The band of the O-H stretch of hydrogen-bonded OH bonded to Si (the higher in wavenumber of 2 such; 2 modes per cell) at the reacting site after the step O-H* + SiMe3Cl → O-SiMe3* + HCl on amorphous SiO₂ surface carrying 4.1 × 10¹⁴ OH/cm² (1.5 nm² cell) was studied in r2SCAN+rVV10 (remark: such values missed their lab check in r2SCAN+rVV10; one small patch, and a learned potential made the glass; the product may have lower forms), where its minimum harmonic wavenumber among the band's modes equals 3586 cm^-1, its max. harmonic freq. in the band equals 3606 cm^-1, its harmonic IR band position for out-of-plane polarization equals 3587 cm^-1 and its harmonic wavenumber for an electric field parallel to the surface equals 3595 cm^-1.